Computed values

| formula | system | functional | remark | core-level Zr 3d5/2 binding energy (from the vacuum level of the adsorbate-free surface, calibrated to one measured line) [eV] |
|---|---|---|---|---|
| ZrO₂(-111) (monoclinic, hydroxylated, bridging OH at 4.5 nm⁻²) | surface Zr atom (bonded to 6 O, and to O of the adsorbate; 1.3 Å below the adsorbate-free surface's top heavy atom) beside intact adsorbed H2O, 0.75 nm⁻² coverage | PBEsol ΔSCF on r2SCAN+rVV10 geometries | its lab check passed, but had no case like this; its calibration, in a metal, may not carry over; a bond of the surface opens; less sure for a transition metal in a compound | 186.10 |